Computed values

Ru2Al3 in I4/mmm, no. 139, bound F–vacancy pair, with the vacancy on the Ru site,, F next to 5 Al, including the vacancy's formation, F taken from HF with release of H2, removed Ru referred to the pure element by PBEsol on rescaled r²SCAN geometries (remark: not checked against measurements) → E_sol (no ZPE) 2.00 eV, solution energy E_sol with r²SCAN ZPE 1.92 eV
amorphous SiCN:H dielectric whose H atomic fraction is 39% (represented by Si36N22C28H54), reaction Si-N + H2 → Si-H + H-N of one molecule with one Si-N bond, at one 1.78 Å bond picked as typical, with the attacked Si bonded to 3 N and 1 C, and the leaving N to 3 Si at angles of 120° and 125° to the bond by PBE0-D3(BJ) on r²SCAN+rVV10 geometries (remark: the glass is a bond-switching model; the highest of 3 saddles; a higher saddle may lie on the way) → theoretical supercell bandgap at the Γ point in the transition state 5.55 eV
amorphous In-Ga-O with In:Ga = 1:5, O atom (bonded to 3 Ga; 3.76 Å from the defect) at interstitial H (charge +1; as a hydroxyl; nearest metals Ga at 2.4 Å, Ga at 2.5 Å, In at 2.5 Å, Ga at 2.8 Å and Ga at 2.9 Å) by r2SCAN meta-GGA (remark: not checked against measurements; a learned potential made the glass; without the cell's charged background, about 0.2 eV higher per unit of positive charge; with the core hole its sign may differ) → O 1s BE shift (initial state only) vs. mean O BE of the defect-free film 0.02 eV, initial-state oxygen 1s core-electron binding energy minus that of the same atom without the defect 0.24 eV
monoclinic HfO2, tungsten substitutional on hafnium, in its lowest form at each charge by HSE06 hybrid DFT (remark: the supercell may bias an open shell's anisotropy; not checked against measurements) → thermodynamic transition level ε(+1/0) relative to the valence band maximum at a hydrostatic volumetric strain of -1.5% 3.509 eV, thermodynamic transition level ε(+1/0) relative to the valence band maximum at a hydrostatic volumetric strain of +1.5% 3.443 eV, defect level E(+1/0) − Ev, (001) biaxial strain of -2% 3.663 eV, defect level E(+1/0) − Ev, (001) biaxial strain of +2% 3.336 eV, ε(+1/0) − E_VBM under [100] uniaxial stress at -1% strain 3.524 eV, ε(+1/0) − E_VBM under [100] uniaxial stress at +1% strain 3.412 eV
gaseous SiMe2(NC4H8), name: dimethyl(pyrrolidino)silicon by ωB97M-V//ωB97X-D3(BJ) (remark: not checked against measurements) → IP_vert 6.28 eV, first adiabatic ionization energy 5.17 eV, vertical EA 0.26 eV, adiabatic electron affinity EA_ad 0.92 eV, negative-ion vertical detachment energy 1.67 eV
SiO2-covered Si(110), Si dangling bond (backed by two O and one Si) (charge +1; 1.0 Å into the amorphous SiO2 from the interface; nearest its centre are Si at 0.0 Å, O at 1.6 Å and O at 1.6 Å) in a stack by PBEsol on HSE06 geometries (remark: atoms' shifts narrowly missed their lab check; one small model of the interface) → change in initial-state O 1s binding energy caused by the defect at one atom 3.1 Å from its centre 0.64 eV, change in initial-state O 1s binding energy caused by the defect at one atom 3.4 Å from its centre 0.57 eV, defect-induced ΔEB(Si 2p) (initial state, averaged over 2 atoms 3.6 Å from the defect center) 0.52 eV, change in initial-state O 1s binding energy caused by the defect at one atom 3.7 Å from its centre 0.57 eV, defect-induced chemical shift of the oxygen 1s binding energy (initial state, one atom, lower-valued of 2 environments at 3.8 Å from the defect centre) 0.43 eV, initial-state contribution to the defect-induced O 1s binding-energy shift ΔEB of an individual atom 3.8 Å from the defect center (algebraically higher of 2 distinct shifts at that distance) 0.53 eV
freestanding (001)-oriented ZrO2 thin film 3 cation layers thick, cut from the ferroelectric orthorhombic Pca2_1 phase, polar axis c, with 1 × (OH⁻ added on the positive face and H⁺ added on the negative face) per 27 Å² cell by PBEsol on r²SCAN+rVV10 geometries (remark: not checked against measurements) → surface energy σ (mean of both faces, relative to the crystal and free H2O at 0 K) 1.1 J m-2, energy above the monoclinic bulk (space group P21/c), with H2O referenced to the free molecule at 0 K 685.2 meV per cation, bulk energy difference ΔE, parent phase minus monoclinic (P21/c) phase 52.3 meV per cation
single Cu adatom on Cu(110) with the in-plane lattice compressed by 3% in both directions by r²SCAN+rVV10 (remark: not checked against measurements) → lowest hopping diffusion barrier 0.248 eV, hopping barrier in the direction with the second-lowest diffusion barrier 1.207 eV
shandite-type Ni3Sn2S2 in R-3m, no. 166, r2SCAN structure by HSE06 hybrid DFT → average Fermi velocity 7.54 ×10⁵ m/s
Ru2Si in Pnma, no. 62, 0.2 at.% excess Ru by RPBE + transition-state theory with r²SCAN vibrations (remark: the same calculation in r2SCAN missed its lab check on diffusion in compounds; a lower path may exist) → Ea(Ru, ∥ c, 300 °C) for net transport, non-tracer 3.36 eV, log10 D_Ru (cm²/s) at 100 °C, ∥ c, net transport, not tracer -45.4, log10 D_Ru (cm²/s) at 300 °C, ∥ c, net transport, not tracer -29.5, log10 D_Ru (cm²/s) at 400 °C, ∥ c, net transport, not tracer -25.1
the aqueous cleavage of the Hf-O bond of Hf(OH)3-OY(OH)2(H2O) (a cluster model of doped or mixed HfO2) by F⁻, 3 further explicit waters, etchant at 1 mol/L, a path on which the metal first binds the new group by ωB97M-V/SMD//B3LYP-D4 (remark: this method missed its lab check; the change with temperature is unreliable; the metal has fewer neighbors than in many solids, so may react far more easily than its film; the metal may hold too few waters; ωB97M-V's barriers on metals are below measured ones; forms with a further bridge, which can be much lower, were left out) → ΔG‡(80 °C, largest rise from reactants or any earlier minimum) 58.8 kJ mol⁻¹, decadic logarithm of the Eyring–Polanyi rate per bond in s⁻¹ at 80 °C with etchant at 1 mol dm⁻³ 4.2
a-In–Ga–Zn–O with cation ratio In:Ga:Zn = 1:1:2, O atom (bonded to 4 Zn; 3.32 Å from the defect) at an O vacancy (charge 0; the missing O was bonded to 1 Ga and 3 Zn; nearest metals Ga at 1.4 Å, Zn at 1.7 Å, Zn at 2.0 Å, Zn at 2.2 Å and In at 2.9 Å) by LAK on r²SCAN geometries (remark: such values missed their lab check; a learned potential made the glass) → C_Q (e²qQ/h) of ¹⁷O -1.94 MHz